First-principles data

compound  system  method  remark  result
normal-density SiO₂ continuous random network generated by bond switching  one HCl molecule, at one cell's bottleneck, in a ring of 7 Si and 7 O atoms, centred 2.36 Å from the nearest atom of the undisturbed glass, closest contact H to O 1.47 Å, at the transition state  r²SCAN+rVV10  the glass is a bond-switching model  net Bader charge on the molecule -0.04 e; intramolecular bond distance 1.316 Å; maximum displacement magnitude among the glass matrix atoms 0.41 Å; ΔE_strain of the amorphous host 0.57 eV
RhF₆(ads) → RhF₅(ads) + F(ads) on Rh(111) at a Zn precoverage of 15.9 nm⁻²  1.01 nm² cell  r²SCAN+rVV10//rev-vdW-DF2  the same calculation in rev-vdW-DF2 missed its lab check on clean surfaces' barriers; it may split as it lands; the slab's lower magnetic state isn't used; further bonds break past the saddle  reaction barrier measured from the adsorbed reactant 0.20 eV
pristine (1̄11) facet of m-HfO₂  O atom (bonded to C) of intact adsorbed CO, coverage 0.76 per nm²  HSE06 ΔSCF on r²SCAN+rVV10 geometries  its lab check passed, but had no case like this; less sure, as electrons probably drifted into a level that the hole pulls down  O 1s core-level binding energy (CLBE, from the surface's pre-adsorption vacuum level, aligned to one measured peak) 541.09 eV; O 1s chemical shift referenced to the substrate's own O 1s line 5.60 eV
clean tantalum (110) surface  ordered monolayer of the thiol C7H8S (R-SH → RS* + ½ H2, R = benzyl), 4.35 molecules per nm², 2 per cell  r²SCAN+rVV10 on rev-vdW-DF2 geometries  not checked against measurements; a packing with broken molecules is lower, so the layer may not last  energy of reaction per attached molecule starting from the unfunctionalised substrate and the gas (negative if downhill) -3.37 eV
amorphous 5:1:3 indium-gallium-zinc oxide  O atom (bonded to 1 In and 3 Zn; 3.14 Å from the defect) at interstitial H (charge -1; as H on metal; nearest metals Zn at 1.7 Å, In at 1.9 Å, Zn at 2.5 Å, Ga at 2.9 Å and In at 3.2 Å)  r²SCAN  such values missed their lab check; a learned potential made the glass; usually not the lowest form at this charge  ¹⁷O NMR quadrupolar coupling parameter C_Q 2.35 MHz; electric field gradient asymmetry parameter 0.17
the reaction Ru(C2H5)Cp(CO)2* → Ru(CH3CH)Cp(CO)2* + H* on Ru(10-11)  -  harmonic transition-state theory on RPBE//rev-vdW-DF2  an adsorbate's ring lies on the surface, and has nearly left its metal; the barrier may be far too high, as the path may not begin at the reactant's lowest pose  base-10 logarithm of the per-site reverse rate constant in s⁻¹ at 300 °C and unit coverages -2.6
amorphous 1:3:6 indium-gallium-zinc oxide  O atom (bonded to 1 Ga and 2 Zn; 3.02 Å from the defect) at an O vacancy holding one H (charge -1; as H on metal; the missing O was bonded to 1 Ga and 3 Zn; nearest metals Zn at 1.5 Å, Ga at 1.7 Å, Zn at 2.0 Å, Zn at 2.3 Å and Ga at 3.4 Å)  HSE06 on r²SCAN geometries  such values missed their lab check; a learned potential made the glass; metals trap two of the electrons, and in HSE06 such forms are almost never as stable as charge +1  ¹⁷O NMR quadrupolar coupling parameter C_Q 4.67 MHz
V_O–H complex near the a-HfO₂/a-SiO₂ interface  5.5 Å into the amorphous SiO2 from interface 1  HSE  one site in one model  total spin moment in charge state 0 1 Bohr magnetons; length of the shortest bond formed by the H atom, with Si, charge state 0 1.475 Å; IAO partial charge on H (charge state 0) -0.17 e; largest Hirshfeld atomic magnetic moment, on Si, in charge state 0 0.45 Bohr magnetons
amorphous 1:4:1 indium-gallium-zinc oxide  Ga atom (bonded to 4 O; 3.72 Å from the defect) at interstitial H (charge -1; as a hydroxyl; nearest metals In at 2.4 Å, Ga at 2.5 Å, Ga at 2.7 Å, In at 2.8 Å and In at 2.8 Å)  HSE06 on r²SCAN geometries  such values missed their lab check; a learned potential made the glass; metals trap two of the electrons, and in HSE06 such forms are almost never as stable as charge +1; includes a lasting rearrangement of the glass  ⁷¹Ga quadrupole coupling constant (C_Q) -13.0 MHz
Ga-Zn-O in the amorphous phase (Ga:Zn at. ratio 1:1)  O atom (neighbours Ga at 1.80 Å (which has 4 O), Zn at 1.93 Å (4 O), Zn at 1.93 Å (4 O); 3.3 Å from the defect) at an O vacancy holding one H (charge -1; as H on metal; the missing O was bonded to 2 Ga and 1 Zn; nearest metals Ga at 1.9 Å, Zn at 2.1 Å, Ga at 2.6 Å, Zn at 3.0 Å and Zn at 3.1 Å)  LAK ΔSCF on r²SCAN geometries  not checked against measurements; a learned potential made the glass; metals trap two of the electrons; without the cell's charged background, about 0.2 eV higher per unit of positive charge  ΔEB(O 1s) with respect to the pristine-film O average -0.31 eV
P-4m2 GaAlAs₂ with 3.4×10²⁰ Zn atoms/cm³ occupying 3.12% of the Al positions  ordered alloy, periodic array of neutral dopants, at the undoped r2SCAN lattice, no spin-orbit coupling  LAK on r²SCAN geometries  not checked against measurements  calculated band gap Eg of the undoped host 1.812 eV
MgSiO₃ (amorphous)  one triplet O2 molecule, at one cell's lowest site, centred 2.6 Å from the nearest atom of the undisturbed glass, closest contact O to Mg 2.31 Å  rev-vdW-DF2 on r²SCAN+rVV10 geometries  not checked against measurements; a learned potential made the glass; bonds of the glass change; the search can miss sites where the gas takes an electron or reacts  energy of solution from the gas phase (negative if energetically favourable) 0.24 eV